Calculated properties

Within r2SCAN+U, SrLaFeMoO6 (#11) is found to have a compression modulus of 172 GPa.